Simulation summary

compound; space group; system; functional; remark; result
unsupported (001) slab of rutile TiO₂ (space group P42/mnm) containing 10 cation layers; -; 2×2 cell, with 3 × (O added as a peroxide) on each face per 84 Å² cell; r2SCAN+rVV10; not checked against measurements; "mean bond length in cation layer 1 (counted from the surface, mean of both faces) 1.863 Å; mean bond length in cation layer 2 (counted from the surface, mean of both faces) 1.928 Å; mean bond length in cation layer 3 (counted from the surface, mean of both faces) 1.935 Å; mean bond length in cation layer 4 (counted from the surface, mean of both faces) 1.944 Å; mean bond length in cation layer 5 (counted from the surface, mean of both faces) 1.944 Å"
zinc-blende CdS; F-43m; interstitial Pd; HSE06; "a lower state may be missing; this method missed its lab check on levels"; emission width at 300 K (electron capture at charge +1) 0.36 eV
clean W(110) surface; -; "Ni atom (in C3NiO3; bonded to 3 C, and to 3 W of the surface) of the adsorbed product of the step Ni(CO)4 → Ni(CO)3* + CO*, coverage 0.88 per nm²"; PBEsol ΔSCF on r2SCAN+rVV10 geometries; "not checked against measurements; the product may have lower forms; less sure for a transition metal in a compound"; core-level Ni 2p3/2 binding-energy shift (relative to Ni bonded to 4 C in gaseous Ni(CO)4, after adding the adsorbate-free surface's work function) -3.38 eV
amorphous In-Ga-O with In:Ga = 1:5; -; "O atom (bonded to 3 Ga; 3.88 Å from the defect) at an O vacancy holding one H (charge +1; as H on metal; the missing O was bonded to 4 Ga; nearest metals Ga at 1.9 Å, Ga at 2.2 Å, Ga at 2.3 Å, Ga at 2.5 Å and Ga at 3.3 Å)"; r2SCAN; "not checked against measurements; a learned potential made the glass; without the cell's charged background, about 0.2 eV higher per unit of positive charge; with the core hole its sign may differ"; "initial-state O 1s binding-energy shift (relative to its element's mean in the defect-free film) 0.81 eV; initial-state O 1s binding-energy shift (relative to the same atom without the defect) -0.05 eV"
adsorbed magnesium cluster of 4 atoms on clean GaN(10-10); -; unreacted with the surface; r2SCAN+rVV10; this method missed its lab check; energy of the heaped or upright form less the flat-lying form 0.29 eV
amorphous In-Zn-O with In:Zn = 1:1; -; "In atom (bonded to 5 O; to 6 O without the defect; 2.03 Å from the defect) at an O vacancy (charge 0; the missing O was bonded to 3 In and 1 Zn; nearest metals Zn at 1.6 Å, In at 2.0 Å, In at 2.0 Å, In at 2.9 Å and In at 3.1 Å)"; r2SCAN; "such values missed their lab check, which had only other elements; a learned potential made the glass; the sign means little, as η is near 1"; "quadrupole coupling C_Q of ¹¹⁵In -120 MHz; field-gradient asymmetry η 0.94"
monoclinic HfO₂; P2₁/c, no. 14; complex of a substitutional Ta impurity at the Hf site and a substitutional Mg impurity at the Hf site, in its lowest form at each charge; DD-r2SCAN; not checked against measurements; "relaxation volume (charge -1, Fermi level at the valence band top) -2.8 Å³; relaxation volume (charge -1, Fermi level at the conduction band bottom) -4.1 Å³; slope of the formation energy with tensile biaxial strain in the (001) plane (charge -1, Fermi level at the valence band top) 61 meV/%; slope of the formation energy with tensile strain under uniaxial stress along [100] (charge -1, Fermi level at the valence band top) -24 meV/%"
a-In–Ga–Zn–O with cation ratio In:Ga:Zn = 1:1:4; -; "Zn atom (bonded to 4 O; 2.39 Å from the defect) at interstitial H (charge -1; as a hydroxyl; nearest metals Zn at 2.4 Å, Ga at 2.6 Å, Zn at 2.6 Å, Ga at 2.7 Å and Zn at 2.8 Å)"; r2SCAN; "not checked against measurements; a learned potential made the glass; the structure isn't a minimum in HSE06; it may ionize in a larger cell; metals trap two of the electrons, and in HSE06 such forms are almost never as stable as charge +1; includes a lasting rearrangement of the glass; without the cell's charged background, about 0.2 eV higher per unit of positive charge; with the core hole its sign may differ"; "initial-state Zn 1s binding-energy shift (relative to its element's mean in the defect-free film) -0.04 eV; initial-state Zn 1s binding-energy shift (relative to the same atom without the defect) 0.00 eV"
SiH2(NEt2)2 adsorbed on Ge(100)-(2×1), with one OH and one H on each dimer, and every OH on the same side of the row; -; coverage 0.39 per nm², reacted: split into SiC8H22N2O (with OH from the surface, unbound) and H (on Ge), 1 Si-H bond opened; ωB97M-V//r2SCAN+rVV10; "not checked against measurements; other products may be lower"; reactive adsorption energy from the gas (negative if exothermic) -2.00 eV
beta-Ga₂O₃; -; complex of a substitutional Fe impurity at the Ga site and a substitutional Al impurity at the Ga site, charge +1, spin 2, on the Ga site with 6 O at a mean 2.00 Å and the Ga site with 6 O at a mean 2.00 Å, about C1 symmetry, nucleus: O with 2 Ga at 1.84 to 1.94 Å and 1 Fe at 1.97 Å, 1.97 Å from the atom with the most spin; r2SCAN on HSE06 geometries; the ground state is unsure; "quadrupole coupling eQVzz/h of ¹⁷O 4.26 MHz; net spin on the atom (in its Voronoi cell) 0.202 electrons"
a-In–Ga–Zn–O with cation ratio In:Ga:Zn = 1:4:1; -; "O atom (bonded to 1 In and 2 Ga; 3.03 Å from the defect) at an O vacancy (charge 0; the missing O was bonded to 3 Ga; nearest metals Ga at 1.4 Å, Ga at 1.7 Å, Ga at 2.4 Å, Ga at 3.5 Å and In at 3.6 Å)"; HSE06 on r2SCAN geometries; "such values missed their lab check; a learned potential made the glass"; quadrupole coupling C_Q of ¹⁷O 5.55 MHz
Ga vacancy near the interface between Al₂SiO₅ and GaN(0001); -; 3.5 Å into the GaN from interface 1, the Ga face, (0001), of GaN against Al2SiO5, at a site bonded to 4 N; HSE06; "one site in one model; the defect moves or rebonds away from this site; includes a wider rearrangement of the stack; not converged with the cell's size; an unsure charge correction; this method missed its lab check"; effective correlation energy U (charge +3) 0.82 eV
interstitial N near the interface of SiO2 on Si3N4; -; 3.1 Å into the amorphous Si3N4 from interface 1, bonded to 1 N + 2 Si at charge +1, bonded to 3 Si at charge -3; HSE06; one site in one model; "net spin moment (charge state 0) 1 μB; length of the N atom's shortest bond, to N (charge state 0) 1.364 Å; intrinsic atomic orbital (IAO) charge of the N atom (charge state 0) -0.60 e; largest Hirshfeld spin of one atom, on N (charge state 0) 0.54 μB"
cubic BN; F-43m, no. 216; complex of a vacancy on the B sublattice and a substitutional C impurity at the N site, charge -1, spin 1/2, about Cs symmetry, nucleus: N with 4 B at 1.55 to 1.59 Å, 2.48 Å from the atom with the most spin, mean of 2 alike; r2SCAN on HSE06 geometries; in a test radical the isotropic part was over 25% off the all-electron value; "isotropic ¹⁴N hyperfine coupling a 5.40 MHz; axial ¹⁴N hyperfine coupling b (A∥ = a + 2b) 1.80 MHz"
bare Rh(111) surface; -; ordered monolayer of the amine C10H6F17N (R-NH2 → RNH2*, R = 1H,1H,2H,2H-perfluorodecyl), 2.3 molecules per nm², 1 per cell; r2SCAN+rVV10 on rev-vdW-DF2 geometries; not checked against measurements; "reaction energy per molecule (from the uncoated surface and the gas, negative if favourable) -2.28 eV; work function of the uncoated surface 5.24 eV"
interstitial metal atom, Cr, in a-SiN:H with hydrogen concentration of 20 at.%; -; Fermi level at mid-gap; PBEsol on r2SCAN geometries; "not checked against measurements; the glass is a bond-switching model; no lower charge was tried; the guest binds to a flaw of the glass in some cells"; most stable charge state 0.00 e